Computed values

When C6H5I2N (P212121) (+1% biaxial strain in the (010) plane) is calculated with r2SCAN+D3(BJ), the electron effective mass is 1.89 electron masses.

When layered lithium chromium oxide (R-3m) (+1.6% uniaxial strain along [0001]) is calculated with DFT (PBEsol) (remark: not the ground state), the electron effective mass is 1.17 electron masses.

When monoclinic YScAl₄N₆ (Pm) (-1.2% uniaxial strain along [001]) is calculated with DFT (PBEsol), the electron effective mass is 0.32 electron masses.

When trigonal Sr₂CN₂H₂ (P-3m1) is calculated with AM05, the electron effective mass is 0.69 electron masses.

When hexagonal KYO₂ (P6₃/mmc) is calculated with DFT (PBEsol), the electron effective mass is 0.75 electron masses.

When orthorhombic K₄Li₂AlGaP₄ (I222) (at 6 GPa) is calculated with r2SCAN meta-GGA (remark: doubtful), the electron effective mass is 0.79 electron masses.

We ran rMS-RPBEl on monoclinic ordered RbTe₀.₇₅Se₀.₂₅ (Pm) (-1.5% biaxial strain in the (001) plane) and found that its electron effective mass is 1.00 electron masses.

We ran rVV10 on C2H6Cd (P21/c) and found that its electron effective mass is 0.87 electron masses.

When 1T-PtS2 (P-3m1) (+3% biaxial strain in the (10-10) plane) is calculated with HSE06+D3, the electron effective mass is 0.33 electron masses.

We ran r2SCAN meta-GGA on orthorhombic Li₆TaBiO₈ (Fmm2) (-3% uniaxial strain along [010]) and found that its electron effective mass is 1.12 electron masses.

We ran DFT-LDA on trigonal Al₂TeO₆ (P-31m) and found that its electron effective mass is 0.34 electron masses.

We ran r2SCAN+D3(BJ) on triclinic C₁₀H₆Te₂ (P-1) (-3.6% biaxial strain in the (001) plane, other dimensions held) and found that its electron effective mass is 1.45 electron masses.

We ran HSE06+D3 on monoclinic C₃H₉ClSi (P2₁/m) (at 4 GPa) and found that its electron effective mass is 1.09 electron masses.

When A-type yttrium oxide (P-3m1) (-2.4% uniaxial strain along [1-100]) is calculated with HSE06 hybrid DFT, the electron effective mass is 0.76 electron masses.

When CsAsS3 (Immm) is calculated with r2SCAN meta-GGA, the electron effective mass is 1.38 electron masses.

When rhombohedral In₃GaAl₃P₇ (R3m) (+2% biaxial strain in the (0001) plane, other dimensions held) is calculated with DFT (PBEsol), the electron effective mass is 0.12 electron masses.

We ran WC on tetragonal LiInGeSe₄ (I-4) and found that its electron effective mass is 0.14 electron masses.

We ran N12 on rhombohedral Sr₂AuP (R3m) (on the lattice of Ba2AuP) and found that its electron effective mass is 0.45 electron masses.

We ran MS1 on monoclinic SnGeSi₄ (Cm) (remark: doubtful) and found that its electron effective mass is 0.27 electron masses.

We ran r2SCAN meta-GGA on trigonal HfRuI₆ (P-31m) and found that its electron effective mass is 1.05 electron masses.

We ran r2SCAN+rVV10 on monoclinic Ge₅H₁₀N₂Te₂ (C2/c) (at 6 GPa) and found that its electron effective mass is 0.67 electron masses.

When HP2-SiS2 (P21/c) is calculated with DFT (PBEsol), the electron effective mass is 0.85 electron masses.

We ran DFT (PBEsol) on monoclinic InB₃N₄ (Cm) and found that its electron effective mass is 0.37 electron masses.

When triclinic C₃₈H₄₀Cl₆N₆O₂S₂ (P-1) (at 1 GPa) is calculated with AM05 (remark: doubtful), the electron effective mass is 0.99 electron masses.

When LiAgIn2Se4 (I-4) (+2% biaxial strain in the (100) plane) is calculated with AM05, the electron effective mass is 0.13 electron masses.

When C8H12 (C2/c) (at 4 GPa) is calculated with HISS, the electron effective mass is 0.99 electron masses.

When monoclinic Al₂TeS₄ (C2/m) is calculated with PBEsol+D3(BJ), the electron effective mass is 0.37 electron masses.

We ran MVS on SnZnS2 (P63mc) (on the lattice of SnZnSe2) and found that its electron effective mass is 0.48 electron masses.

When C10H6Cl2N2S2 (P-1) (at 2 GPa) is calculated with rVV10, the electron effective mass is 0.76 electron masses.

We ran DFT (PBEsol) on cubic Li₆PO₅I (F-43m) (+3% biaxial strain in the (001) plane) and found that its electron effective mass is 0.51 electron masses.

We ran DFT (PBEsol) on trigonal Pb₃ZnTaNbO₉ (P3m1) and found that its electron effective mass is 0.39 electron masses.

We ran DFT-LDA on cubic potassium hexabromostannate (Fm-3m) (on the lattice of K2SnCl6) and found that its electron effective mass is 0.18 electron masses.